Calculated properties

r2SCAN+rVV10 predicts that a neutral Hg-site vacancy in ordered Mg0.5Hg0.5Te (R-3m) has a ΔM_tot per vacancy of 0.00 μ_B.